First-principles data

PET-MAD-S 1.6 (machine-learned potential) gives NbTaHf2N4 in P3m1 (P3m1 order with 10% unlike pairs) a B_0 of 245 GPa.
PET-OMat-S (machine-learned potential) gives Zn4SnSSe4 in C2/m a B_0 of 41 GPa.
PBEsol predicts that MgGa2GeN4 in I-4 (+1.5% biaxial strain in the (110) plane) has a cell volume per atom of 12 Å3/atom.
PBEsol predicts that NiPtGe in I-4m2 (-2.25% biaxial strain in the (001) plane) has a near-Fermi-level density of states (DOS, window half-width ≈ 0.2 eV) of 0.366 states/eV per atom and a mean magnitude of the group velocity on the Fermi surface of 7.951 10⁵ m/s.
LDA gives ScBiSTe2 in R3m a lowest optical-branch frequency at the BZ center (negative for an imaginary mode) of 41.98 cm-1.
PBE+D3(BJ) gives AgAuBr2 in P3m1 (at 1 GPa) a unit cell dimension a of 4.159 Å, a cell length c of 13.54 Å, a mass density of 7.604 g cm⁻³, a mean nearest-neighbor separation of 2.741 Å, a shortest Au nearest-neighbour distance of 2.787 Å and a distance from gold to the furthest atom in its first coordination sphere of 2.846 Å.
PBEsol predicts that NbTaK2O6 in P4/mmm (+2% biaxial strain in the (001) plane) (remark: without LO-TO splitting) has a highest optical phonon frequency at Γ of 838 cm-1.
PET-OMAD-S (machine-learned potential) predicts that InCdS2Br in C2/m has a B_0 of 39 GPa.
PBEsol gives ZnMg5O6 in Cmmm (+0.5% biaxial strain in the (001) plane) an ε_s of 12.
r2SCAN gives Al3Cu2 in P-3m1 (-1.6% biaxial strain in the (0001) plane) a lowest optical-branch frequency at the BZ center (negative for an imaginary mode) of 143.5 cm-1.
PBE gives Al2InScN4 in P2/m (-1% biaxial strain in the (001) plane) a unit cell dimension a of 5.240 Å, a b lattice parameter of 3.054 Å, a cell length c of 5.381 Å, a mass density of 5.501 g cm⁻³, a mean nearest-neighbor separation of 2.113 Å and a shortest Al nearest-neighbour distance of 2.068 Å.
PBEsol gives HgAgO in P4/mmm (at 2.5 GPa) a near-Fermi-level density of states (DOS, window half-width ≈ 0.2 eV) of 0.392 states/eV per atom and a mean magnitude of the group velocity on the Fermi surface of 5.718 10⁵ m/s.
PBE gives Ni4Ir2FeGe in P4/mmm (-1% biaxial strain in the (100) plane) a cell volume per atom of 12 Å3/atom.
r2SCAN gives Ni2ThH2 in P6/mmm (remark: without LO-TO splitting) a highest optical phonon frequency at Γ of 1028 cm-1.
LDA gives NiCo2CrB4 in Pm a near-Fermi-level density of states (DOS, window half-width ≈ 0.2 eV) of 0.554 states/eV per atom.
HSE06@PBE predicts that Sn2CdPbS4 in C2/m (-0.75% biaxial strain in the (100) plane) has a calculated lowest direct band-gap energy E_dir of 1.089 eV.
PBEsol gives Hg2SSe in R-3m (remark: doubtful: it includes the strain energy of another functional's geometry) a ΔE_f of -0.2 eV/atom.
As measured, unstrained Si (Si24, Cmcm) has a band gap of 1.35 eV (quasi-direct). SCC-DFTB (tight binding) predicts that open-framework Si (Si24) (-0.75% biaxial strain in the (001) plane) has a calculated band gap E_g of 1.6 eV.
PBEsol gives In2Ag in Fm-3m a near-Fermi-level density of states (DOS, window half-width ≈ 0.2 eV) of 0.357 states/eV per atom and a mean magnitude of the group velocity on the Fermi surface of 12.57 10⁵ m/s.
HSE06@PBE predicts that W2SSe3 in P2/m (-1% biaxial strain in the (001) plane) has a calculated band gap E_g of 1.3 eV.
PBE gives PbLa4Sb2 in I-42d (+1.6% biaxial strain in the (001) plane) a strain energy of 5.166 meV atom⁻¹ and a mean in-plane normal stress in the tension-positive convention of 1.454 GPa.
PBE gives NbTaLiNaO6 in C2 (-1.5% uniaxial strain along [001], other dimensions held) (remark: doubtful) an electron effective mass m* of 3.04 m_0.
PBE predicts that AlIn4N3As2 in R3m has a unit cell dimension a of 3.740 Å, a cell length c of 48.29 Å, a mass density of 5.776 g cm⁻³ and a mean nearest-neighbor separation of 2.241 Å.
r2SCAN predicts that Ti2SnBa3O9 in Amm2 has a mass density of 6.345 g cm⁻³, a mean nearest-neighbor separation of 2.110 Å, a unit cell dimension a of 12.04 Å, a b lattice parameter of 5.773 Å, a cell length c of 5.799 Å and an average distance from the Sn site to its 6 nearest neighbors of 2.061 Å.